Calculated properties

1. BaSr$_2$PbSb$_2$O (space group I4mm, no. 107): DFT-LDA volume 29 Å³ per atom